First-principles data

1. Ti5Sn3Se (P63/mcm): r²SCAN D(E_F) with spin-orbit interaction 0.55 per eV per atom
2. TiTaMn4 (F-43m, no. 216): r²SCAN D(E_F) with spin-orbit interaction 0.89 per eV per atom, cohesive energy per atom with spin-orbit coupling (SOC) 4.25 eV atom⁻¹
3. Sc11Pt4Ga9 (Cmmm, no. 65): r²SCAN D(E_F) with spin-orbit interaction 0.44 per eV per atom
4. BaAu10Al2 (Fmmm, no. 69): r²SCAN D(E_F) with spin-orbit interaction 0.24 per eV per atom
5. La2PdPt3Zn4 (P-4m2, no. 115): r²SCAN D(E_F) with spin-orbit interaction 0.44 per eV per atom
6. V2Pd5Au (Pbam): r²SCAN D(E_F) with spin-orbit interaction 0.66 per eV per atom
7. Pd2Pt6B (Fm-3m, no. 225): r²SCAN D(E_F) with spin-orbit interaction 1.11 per eV per atom
8. ReTc2Se4 (P1, no. 1): r²SCAN D(E_F) with spin-orbit interaction 0.24 per eV per atom
9. Ba2Pt8As (Amm2, no. 38): r²SCAN D(E_F) with spin-orbit interaction 0.48 per eV per atom
10. Hf3GeCN (P-3m1, no. 164): r²SCAN D(E_F) with spin-orbit interaction 0.27 per eV per atom
11. IrPdSb6 (C2/m, no. 12): r2SCAN+rVV10 D(E_F) with spin-orbit interaction 0.42 per eV per atom
12. Ca2AuGa (P2_1/m, no. 11): r²SCAN D(E_F) with spin-orbit interaction 0.74 per eV per atom